First-principles data

HISS predicts that Sc₈AsP₃Se₄ (R3̄m, No. 166) has a density of states within about 0.4 eV of the Fermi level of 0.300 states/eV per atom.